compound & space group & case & functional & remark & result \\
\hline
an extra Pt atom in amorphous W2C & - & relaxed from the largest voids, mean over sites & DFT-r2SCAN & this method missed its lab check; a learned potential made the glass; an estimate, as the glass settled further at some sites; single hops understate the barrier to diffusion & insertion energy at the transition state of the easiest hop, with respect to bulk Pt 2.91 eV \\
RuCp2 adsorbed on bare Cu(110) & - & coverage 0.93 per nm², intact & r²SCAN+rVV10 & this method missed its lab check; partly dissociated, with a bond stretched by over 18% & E$_{ad}$ (negative values indicate attraction to the surface) -1.13 eV \\
GaAlAs$_{2}$ in the P-4m2 structure with 12.5% Be occupancy of the Ga sublattice (1.4×10²¹ cm⁻³) & - & periodically doped ordered alloy, neutral impurities, r2SCAN cell parameters from before doping, excluding SOC & HSE06 on r²SCAN geometries & not checked against measurements & rigid-band Fermi energy measured downward from the valence band edge of the dopant-free host at matched hole density 0.292 eV; density of states at the Fermi energy for a rigid-band model of the pristine host with equal hole density 7.4e+21 per eV per cm³ \\
sixth intermediate in the aqueous oxidation of the Ge-Si bond of Ge(OH)3-SiH3 (a cluster model of SiGe) by peracetic acid with HF & - & 3 further explicit waters, etchant at 1 mol/L, its parts already together, multistep oxidation; at this point: with the bond broken and nothing in its place & ωB97M-V/SMD//B3LYP-D4 & - & IAO-derived charge of the germanium center 0.89 e; IAO partial charge of the leaving silicon atom 1.07 e \\
Al$_{4}$Sb$_{3}$As & P$\bar{4}$3m, cubic & Zn interstitial, ordered alloy & DD-RSH-CAM & a further charge may be stable; a charge may not be stable; a lower state may be missing; this method missed its lab check & maximum stable charge state 2 e \\
SiO$_{2}$ layer on the (1$\bar{1}$00) surface of GaN & - & Ga atom (bonded to 3 N at 1.85 to 1.88 Å; 2.4 Å from the defect's centre; 4.6 Å into the GaN from the interface) (the lower in binding energy of 2 such) at an N vacancy (charge +3; 3.4 Å into the GaN from the interface) in a stack & HSE06 ΔSCF & atoms' shifts narrowly missed their lab check; one small model of the interface & Ga 2p core-level shift (CLS) referenced to the same atom in the defect-free cell 2.10 eV \\
O-site vacancy in an amorphous InGaZnO$_{4}$ model cooled at 270 K/ps & - & model 8 (168 atoms/cell) & HISS + transition-state theory with r²SCAN prefactors & a learned potential made the glass; not checked against measurements; corrected for the glass's own relaxation & common logarithm of the defect's effective diffusion coefficient in cm² s⁻¹, 100 °C, E$_{F}$ = E$_{C}$, trapping at charge 0 included -22.6; common logarithm of the defect's effective diffusion coefficient in cm² s⁻¹, 200 °C, E$_{F}$ = E$_{C}$, trapping at charge 0 included -18.1; common logarithm of the defect's effective diffusion coefficient in cm² s⁻¹, 300 °C, E$_{F}$ = E$_{C}$, trapping at charge 0 included -15.2; common logarithm of the defect's effective diffusion coefficient in cm² s⁻¹, 400 °C, E$_{F}$ = E$_{C}$, trapping at charge 0 included -13.2 \\
hydrogenated amorphous silicon, with 10% H (modelled as H12Si108) & - & reaction Si-H + HCl → Si-Cl + H2 of one molecule with one Si-H bond, at one 1.49 Å bond picked for a low transition state, with the attacked Si bonded to H at 1.49, Si at 2.34, Si at 2.36 and Si at 2.37 Å, and the leaving H to 1 Si & r²SCAN on r²SCAN+rVV10 geometries & the same calculation in r2SCAN+rVV10 missed its lab check on reaction energies; a learned potential made the glass; some cells of the glass have a lower form & reaction energy ΔE (from the isolated molecule and bare glass, byproduct released as gas, negative if favorable) 0.24 eV \\